Computed values

r²SCAN+rVV10 predicts that HexSH adsorbed on amorphous Al2O3 with 7.2 OH per nm² (molecular adsorbate, areal density 0.45 nm⁻²) (remark: one small patch, and a learned potential made the glass; the surface is metastable, as it has a lower form) has a shortest S(adsorbate)-Al(surface) bond length of 2.57 Å.